NaSr2(SO4)(SeO4)(OH) (P3121); HSE06; calculated band gap 5.5 eV
Be2Si2C3 (P42/nmc); HSE06; calculated band gap 1.6 eV
YAl15N16 (Pmm2); HSE06; calculated band gap 3.7 eV
Hf2Pt2In (P42/mnm); r²SCAN; calculated band gap 0.0 eV